First-principles data

Ca6Cr2N6H [No. 148] | r2SCAN (remark: the magnetic order is undecided) | maximum local magnetic moment 1.04 Bohr magnetons | magnetization 0.00 T
InGaTe [No. 156] | the bands' velocities (r²SCAN, with PBEsol's spin-orbit correction) | bare plasma frequency from the r2SCAN functional, after any correction for spin-orbit effects 4.84 eV
SrZr4(AsO4)6 [No. 148] | r2SCAN | ΔHf -2.33 eV per atom
orthorhombic magnesium silicon nitride [No. 33] | derived from AMSET without the carriers' screening of phonons (r²SCAN's bands fitted to HSE06's, with spin-orbit coupling), and from the phonons' Boltzmann equation (r²SCAN+rVV10) | figure of merit zT at 900 K and optimal hole doping, with κl scaled from its 300 K value 0.026
Sc5Co4Ag [No. 123] | r2SCAN | ΔHf -0.31 eV per atom
Li5Ti8O16 [No. 1] | r²SCAN+rVV10 | magnetization M 0.00 μB per atom
LiNiNbO4 [No. 91] | r²SCAN+U | magnetization M 0.00 μB per atom
Zr8O3N [No. 10], (0 1 1) facet | r2SCAN | specific surface energy 1.83 J m⁻²